First-principles data

We ran r2SCAN with HSE06 band edges on F on O's site in LiNbO3-type ZnTiO3 (R3c) (remark: further charges may be stable) and found that its emission FWHM at 300 K for hole capture in charge state 0 is 0.64 eV.

When a Be-for-Al substitution (Be_{Al}) in 4H-aluminium nitride (Wyckoff 2b, x = 1/3, y = 2/3, z = 0.25, at the chemical potential limit most favourable to the defect) is calculated with r2SCAN with HSE06 band edges (remark: further charges may be stable), the formation energy with the Fermi level at midgap is 1.21 eV.